With rev-vdW-DF2, we obtain for solid Sc(C8H13O3)3 (C8H13O3 has SMILES CC([O-])=CC(=O)OC(C)(C)C) (hypothetical molecular crystal, P21/c, primitive cell containing 4 f.u., structure prototype: the Fe analog) a calculated density of 1.279 g cm⁻³ and a unit cell dimension along the unique axis of 16.088 Å.